First-principles data

Formula  Method  Remark  Electron injection barrier [eV]  Hole injection barrier [eV]
hexagonal WC (11-20)/rhombohedral CaPtF6 (01-12) interface  r2SCAN+rVV10 with HSE06 band edges  this method failed a lab check: a barrier's change between two metals on one substrate  1.03  3.62